Computed values

Within HSE06 + SOC, GaAs/AlAs0.375P0.4375Sb0.1875 on GaAs(110) is found to have a ΔE_c (AlAs0.375P0.4375Sb0.1875 relative to GaAs) of -0.095 eV, a ΔE_v (GaAs relative to AlAs0.375P0.4375Sb0.1875) of 0.388 eV, a calculated E_g(GaAs) of 1.304 eV and a calculated E_g(AlAs0.375P0.4375Sb0.1875) of 1.597 eV.

a RhZr/a-Al2O3 stack was studied in r²SCAN with HSE06 band edges (remark: a learned potential made the glass; doubtful), where its E_F − E_v at the interface equals 4.554 eV.

In0.25Ga0.75P/In0.125Ga0.875As on In0.1875Al0.8125P(001) was studied in HSE06 + SOC, where its ΔE_c (In0.125Ga0.875As relative to In0.25Ga0.75P) equals -0.381 eV, its ΔE_v (In0.25Ga0.75P relative to In0.125Ga0.875As) equals -0.632 eV, its calculated E_g(In0.25Ga0.75P) equals 2.180 eV and its calculated E_g(In0.125Ga0.875As) equals 1.167 eV.

Sn(100) on ZnF2(110) (rutile structure) was studied in r²SCAN+rVV10 (remark: this method failed a lab check: a work of adhesion's change between two substrates), where its work of separation equals 0.51 J/m², its work of adhesion (limited to the metal's work of cohesion) equals 0.51 J/m² and its Young–Dupré contact angle equals 99 degrees.

Within r2SCAN, Ir2P on diamond(111) is found to have an interfacial energy σ of 2.47 J/m².

Within r2SCAN, an a-Zr0.8Hf0.2O2/1L MoTe2 gate stack (remark: a learned potential made the glass; this method failed its lab check) is found to have a dielectric layer mass density of 6.106 g cm⁻³ and an ion-clamped dielectric constant of the insulator of 4.510.

the Ga(010)/TiO2(101) (anatase structure) interface was studied in r²SCAN+rVV10 with HSE06 band edges, where its E_c − E_F at the interface equals 0.13 eV.

Within r²SCAN+rVV10, ScAl3(100) (Pm-3m) on SnO(001) (P4/nmm) is found to have a shortest nearest-neighbour distance across the interface of 2.77 Å and an interface dipole of 0.48 eV.

Within r²SCAN+rVV10 with HSE06 band edges, the KPrO2(10-14) (R-3m)/P2O5(100) (Pnma) interface (remark: 4f levels left out) is found to have a ΔE_v (KPrO2 relative to P2O5) of 6.07 eV and a ΔE_c (KPrO2 relative to P2O5) of 3.49 eV.

Within r2SCAN, a-SiO2/largely crystalline HfO2 with a dipole layer of mixed oxide, 75% Zr plus 25% B (remark: a learned potential made the glass) is found to have a change in threshold voltage of -0.106 V, a thickness added by the inserted layer of 2.533 Å and an energy relative to the crystalline oxide, normalised per cation of 0.339 eV.

VPd3 on Si(001) was studied in r²SCAN with HSE06 band edges (remark: this method failed its lab check), where its E_c − E_F at the interface equals 0.67 eV and its E_F − E_v at the interface equals 0.44 eV.

Within r²SCAN+rVV10 with HSE06 band edges, Ba4Ta2O9(10-12) (P6_3/m) contacted by V8N(210) (P4_2/mnm) (remark: this method failed a lab check: a barrier's change between two metals on one substrate) is found to have an E_c − E_F at the interface of 1.72 eV and an E_F − E_v at the interface of 3.88 eV.

a PdBi2/AlSb(001) Schottky contact was studied in r²SCAN with HSE06 band edges (remark: this method failed its lab check), where its E_c − E_F at the interface equals 1.03 eV and its E_F − E_v at the interface equals 0.54 eV.

a PtSi/Si(111) Schottky contact, with interfacial Ag was studied in r2SCAN, where its interfacial energy σ equals 0.89 J/m².

Within r²SCAN+rVV10 with HSE06 band edges, TiS2(0001) (P-3m1) contacted by PtSn(10-11) (P6_3/mmc) (remark: this method failed a lab check: a barrier's change between two metals on one substrate) is found to have an E_c − E_F at the interface of 0.28 eV and an E_F − E_v at the interface of 0.34 eV.

P4/mmm TaRu(110) on C2/m HgCdO2(100) was studied in r²SCAN+rVV10, where its shortest nearest-neighbour distance across the interface equals 2.02 Å and its interface dipole equals -0.05 eV.

Within r²SCAN with HSE06 band edges, a RuAl/Si(001) Schottky contact (remark: this method failed its lab check) is found to have an E_c − E_F at the interface of 0.68 eV and an E_F − E_v at the interface of 0.44 eV.

Within r²SCAN+rVV10, Im-3m Mo(110) on P42/m La2Pd2O5(100) (remark: this method failed a lab check: work of separation) is found to have a work of separation of 2.78 J/m².

Within r²SCAN+rVV10, CaAg(010) (Cmcm) on CuTe(001) (Pmmn) is found to have a work of separation of 1.38 J/m², a shortest nearest-neighbour distance across the interface of 2.97 Å and a contact potential difference (CPD) of -2.04 eV.

Ta5Si3(211) (I4/mcm) on YOF(0001) (R-3m) was studied in r²SCAN+rVV10 (remark: this method failed a lab check: work of separation), where its work of separation equals 0.85 J/m².

the ZnSnAs2(110) (I-42d)/ZnSe(110) (F-43m) interface was studied in r²SCAN+rVV10 with dielectric-dependent hybrid r²SCAN band edges (remark: not checked against measurements), where its ΔE_v (ZnSnAs2 relative to ZnSe) equals 1.23 eV and its ΔE_c (ZnSnAs2 relative to ZnSe) equals -0.90 eV.

Al2O3(100) (C2/m) on Al(100) (Fm-3m) was studied in r²SCAN+rVV10 (remark: this method missed its lab check), where its bulk static dielectric constant of the film material along the film normal equals 8.03 and its ion-clamped dielectric constant of the film's bulk crystal perpendicular to the film plane equals 3.01.

the InAlAs (25% In)/InAlP (87.5% In) interface, (001) orientation, at the in-plane lattice constant of GaAs0.875Sb0.125 was studied in HSE06 + SOC, where its ΔE_c (In0.875Al0.125P relative to In0.25Al0.75As) equals -0.282 eV, its ΔE_v (In0.25Al0.75As relative to In0.875Al0.125P) equals 0.106 eV, its calculated E_g(In0.25Al0.75As) equals 1.880 eV and its calculated E_g(In0.875Al0.125P) equals 1.703 eV.

Within r2SCAN, GdB2 on 4H-SiC(000-1) is found to have an interfacial energy σ of 1.48 J/m².